Computed values

With hybrid DFT (HSE06), we obtain for N on Ge's site next to S on Ge's site in diamond-cubic Ge (Fd-3m) (at the measured lattice, charge +1, C3v symmetry) a mean bond length d_N–Ge from the defect N to its 3 nearest Ge atoms (64-atom host supercell, 1×1×1 k-mesh) of 1.938 Å and a mean bond length d_S–Ge from the defect S to its 3 nearest Ge atoms (64-atom host supercell, 1×1×1 k-mesh) of 2.397 Å.